First-principles data

r2SCAN+D3(BJ) gives a neutral S vacancy (site 3 of 6) in HfZr3S6Se2 [P1] (24-atom cell) an average outward relaxation of the first-neighbor shell around the defect of 0.073 angstrom and a max. displacement of host atoms of 0.127 angstrom.